{"formula": "TiHfCP", "sg": "P3m1, trigonal", "xc": "revTPSS", "ΔE_f [eV atom⁻¹]": -0.94}
{"formula": "beta-CoAl", "case": "(001)-plane biaxial strain: -0.8%", "xc": "DFT (PBEsol)", "calculated density [g/cm3]": 6.397, "average nearest-neighbour interatomic distance [Å]": 2.438, "minimum first-shell coordination distance d_min of Al [Å]": 2.438, "distance from aluminum to the furthest atom in its first coordination sphere [Å]": 2.438, "out-of-plane strain ε_⊥ for the (001) orientation [%]": 0.762, "expt.": "unstrained CoAl (Pm-3m): density = 6.1 g/cm³"}
{"formula": "Al2PSb", "sg": "P-4m2", "xc": "DFT (PBEsol)", "volume [Å^3/atom]": 24.4}
{"formula": "CaAgTeF", "sg": "P4/nmm, tetragonal", "xc": "DFT-LDA", "remark": "without LO-TO splitting", "highest-frequency Γ mode without LO–TO splitting [cm⁻¹]": 282}